First-principles data

When Co2GaAl (P4/mmm) is calculated with optB88-vdW, the cell volume per atom is 12 A^3/atom.